formula  symmetry  case  functional  remark  result
MoWFe2Pt4  #123  1:1 superlattice  r2SCAN  -  elastic tensor component C13 169.9 GPa; elastic tensor component C33 391.0 GPa; elastic tensor component C44 134.2 GPa; largest atomic spin magnetic moment 3.291 Bohr magnetons; m_L (most magnetic element) 0.058 Bohr magnetons; isotropic Poisson ratio (VRH) 0.279
Gd2Ir3Rh3C2  #166  1:1 superlattice  PBEsol  -  D_calc 14.13 g/cm³; average nearest-neighbour interatomic distance 2.249 Å; length of lattice vector a 5.875 Å; lattice parameter c 14.43 Å; average distance between Rh and its 2 nearest neighbours 2.068 Å; average distance between Ir and its 2 nearest neighbours 2.090 Å
InAl2GaAsPSb2  #1  1:1 superlattice  PBEsol  doubtful  electron effective mass m* 0.07 m0
CuGeAsS  #160  -  MACE-MPA-0 (machine-learned potential)  -  elastic tensor component C44 22.11 GPa; isotropic Poisson ratio (VRH) 0.313; longitudinal sound speed in the polycrystalline material 4.438 km/s; polycrystalline transverse sound velocity 2.314 km/s; Debye temperature from elastic constants 281.0 K